## gas-phase reaction NbCl4I → NbCl4 + I
PBE0-D3(BJ) results
length of the Nb-I bond to the dissociating ligand before dissociation: 2.635 angstrom
Wiberg-Mayer bond order to the leaving group (total): 1.15
relaxed bond force constant k_relaxed for the bond that dissociates: 137 N/m
Bader fragment charge of the leaving ligand before dissociation: -0.31 e
D_e to unrelaxed fragments: 281 kJ mol⁻¹

## gas-phase reaction Nb(NtBu)I3 → Nb(NtBu)I2 + I
PBE0-D3(BJ) results
length of the Nb-I bond to the dissociating ligand before dissociation: 2.650 angstrom
Wiberg-Mayer bond order to the leaving group (total): 1.00
relaxed bond force constant k_relaxed for the bond that dissociates: 171 N/m
Bader fragment charge of the leaving ligand before dissociation: -0.47 e
D_e to unrelaxed fragments: 354 kJ mol⁻¹